DFT results

1. hexagonal Rb3Sb (0001) [P63/mmc], 11.1 Å film: revPBE+D3(BJ) (remark: doubtful: it includes the strain energy of another functional's geometry) surface energy 0.26 J m-2
2. orthorhombic NbW (100) [Cmmm], 11.2 Å film: WC surface energy 3.78 J m-2
3. beta-NaFeO2-type MgSiN2 (100), 5.3 Å film: PBEsol surface energy 1.88 J m-2
4. Pt3Al [I4/mcm], (101) surface, 4.5 Å film: PBE (remark: doubtful: it includes the strain energy of another functional's geometry) surface energy 1.65 J m-2
5. hexagonal GdCl3 (0001), 4.0 Å film: r2SCAN (remark: doubtful: it includes the strain energy of another functional's geometry) surface energy 0.06 J m-2
6. rhombohedral ordered In0.5Ga0.5As0.5Sb0.5 (11-20) [R3m], 8.6 Å film: PBEsol surface energy 0.37 J m-2
7. rhombohedral ZnSiN2 (11-20) [R-3m], 7.1 Å film: PBE (remark: doubtful: it includes the strain energy of another functional's geometry) surface energy 1.98 J m-2
8. cotunnite (PbCl2) [Pnma], (010) surface, 6.7 Å film: LDA (remark: doubtful: it includes the strain energy of another functional's geometry) surface energy 0.45 J m-2
9. SnSi2CGe2 [Cm], (010) surface, 7.4 Å film: PBE+D3(BJ) (remark: doubtful: it includes the strain energy of another functional's geometry) surface energy 0.87 J m-2
10. Ca3CdO4 [P4/mmm], (110) surface, 7.1 Å film: PBE (remark: doubtful: it includes the strain energy of another functional's geometry) surface energy 0.70 J m-2
11. Hg5Se2Te3 [R3m], (11-20) surface, 6.9 Å film: PET-MAD-S 1.6 (machine-learned potential) surface energy 0.20 J m-2
12. rhombohedral LiYS2 (11-20) [R-3m], 7.7 Å film: PET-OMat-S (machine-learned potential) surface energy 0.80 J m-2
13. monoclinic Ca4PAsI2 (010) [C2/m], 8.7 Å film: PET-MAD-S 1.6 (machine-learned potential) surface energy 0.74 J m-2
14. fcc Cu (110), 5.0 Å film: LDA (VWN) (remark: doubtful: it includes the strain energy of another functional's geometry) surface energy 2.11 J m-2 [measured: Cu (Fm-3m): mean surface energy = 1.725 J/m² (crystal-vapor)]
15. orthorhombic In3PAsSb (100) [Imm2], 6.6 Å film: PBE surface energy 0.46 J m-2
16. trigonal Ti2C (11-20) [R-3m], 7.7 Å film: PBEsol (remark: doubtful: it includes the strain energy of another functional's geometry) surface energy 3.30 J m-2
17. ZnCdO2 [P4/mmm], (110) surface, 4.5 Å film: r2SCAN+D4 surface energy 0.80 J m-2
18. hexagonal FeCo2 (11-20) [P-6m2], 7.3 Å film: PBEsol surface energy 2.69 J m-2
19. trigonal W2Mo (10-10) [P-3m1], 15.4 Å film: PW91 (remark: doubtful: it includes the strain energy of another functional's geometry) surface energy 3.24 J m-2
20. rhombohedral ordered Sc0.5In0.5N (11-20) [R-3m], 8.2 Å film: r2SCAN surface energy 2.38 J m-2
21. hexagonal TiAl (11-20) [P-6m2], 5.7 Å film: EAM (force field) surface energy 1.26 J m-2
22. ZrTi4N5 [Immm], (001) surface, 7.6 Å film: optB88-vdW (remark: doubtful: it includes the strain energy of another functional's geometry) surface energy 3.00 J m-2
23. corundum-type In2O3 [R-3c], (0001) surface, 7.3 Å film: SevenNet-l3i5 (machine-learned potential) surface energy 0.93 J m-2
24. CoF2 [P42/mnm], (001) surface, 8.0 Å film: PBEsol surface energy 0.78 J m-2